Ti$_2$RuIrO$_8$ in Cmm2, #35, -1% axial strain in the [010] direction
functional: SevenNet-0 (machine-learned potential)
atomic volume: 10.9 Å^3/atom

BiVC2 in R3m
functional: r²SCAN+rVV10
atomic volume: 17.2 Å^3/atom